First-principles data

1. tetragonal Ba2SnO4(001) with a cubic CaO(100) overlayer: r²SCAN+rVV10 with HSE06 band edges valence band offset ΔEv (positive if lower in Ba2SnO4) 0.550 eV, conduction band offset ΔEc (positive if lower in Ba2SnO4) 1.44 eV
2. ZnO/CdZnO (Cd fraction 0.25), pseudomorphic on ZnO(10−10): HSE06 + SOC (remark: this method failed a lab check: barrier for holes) valence band offset ΔEv (positive if lower in Cd0.25Zn0.75O) -0.0344 eV
3. orthorhombic ScAlN2(010) [wurtzite (10-10)] with a fluorite CaF2(111) overlayer: r²SCAN+rVV10 with HSE06 band edges valence band offset ΔEv (positive if lower in ScAlN2) -4.90 eV, conduction band offset ΔEc (positive if lower in ScAlN2) 0.383 eV
4. ZnCdTe (Zn fraction 0.5625)/MgSe, pseudomorphic on ZnTe(001): HSE06 + SOC conduction band offset ΔEc (positive if lower in Zn0.5625Cd0.4375Te) 0.0827 eV, valence band offset ΔEv (positive if lower in MgSe) 1.73 eV, calculated bandgap of Zn0.5625Cd0.4375Te 1.58 eV, calculated bandgap of MgSe 3.39 eV
5. rhombohedral GeSb2Te4(0001) with a cubic NaBr(110) overlayer: r²SCAN+rVV10 with HSE06 band edges valence band offset ΔEv (positive if lower in GeSb2Te4) -2.29 eV, conduction band offset ΔEc (positive if lower in GeSb2Te4) 2.82 eV
6. F-43m ZnS(110) on Pnma LaRhO3(100): r²SCAN+rVV10 work of separation 1.66 J/m2, shortest interfacial contact distance 2.05 Å, interfacial dipole energy 0.362 eV
7. W(111)/1L MoS2 contact: r²SCAN+rVV10 (remark: the sheet didn't stay whole) Wad (unrelaxed) 2.51 J/m2, interlayer spacing at the contact 1.78 Å, WF of the contact 4.23 eV, vacuum level shift on adding the 2D layer 0.640 eV
8. Ta2Nb4SnC2P3 (P-6m2): RPA on RPBE's orbitals, for r²SCAN's lowest face surface formation energy calculated within the random-phase approximation (RPA) 1.88 J/m2